First-principles data

encounter complex of MoF5 and (CH3)2NNH2 in the gas-phase protolysis yielding Mo(CH3N(CH3)NH)F4 and HF, doublet by ωB97X-D3(BJ) → ΔS with respect to the free reactants at 298 K and 1 bar -191.3 J/(mol K), sum of Hirshfeld atomic charges Σq over the fragment from reactant 1 -0.26 e, excess of spin-up over spin-down electrons on the first reactant's atoms 0.99
the reactant complex of the gas-phase protolysis NiCp2 + CH3SH → Ni(CH3S)Cp + CpH, triplet by ωB97X-D3(BJ) → ΔS with respect to the free reactants at 298 K and 1 bar -122.2 J/(mol K), sum of Hirshfeld atomic charges Σq over the fragment from reactant 1 0.00 e, excess of spin-up over spin-down electrons on the first reactant's atoms 2.00
prereaction complex for gas-phase formation of Ta(CH3O)3Cl2 and CH4 from Ta(CH3O)2(CH3)Cl2 and CH3OH by protonolysis, singlet by ωB97X-D3(BJ) → ΔS with respect to the free reactants at 298 K and 1 bar -159.6 J/(mol K), sum of Hirshfeld atomic charges Σq over the fragment from reactant 1 -0.20 e